At the r2SCAN+rVV10 level, CF3COOH on an a-HfO2 surface with an OH density of 6.7 nm⁻² (molecular adsorbate, areal density 0.84 nm⁻²) (remark: one small patch, and a learned potential made the glass; at best metastable, as a reacted form is lower in r2SCAN+rVV10; a bond of the surface opens) shows a min. d(O–Hf), adsorbate O to surface Hf of 2.18 Å, a min. d(C–O), adsorbate C to surface O of 1.37 Å, a largest change in d(C–O) from the free to the adsorbed molecule of 0.192 Å, a largest change in d(C–F) from the free to the adsorbed molecule of 0.019 Å and a largest change in d(O–H) from the free to the adsorbed molecule of -0.004 Å.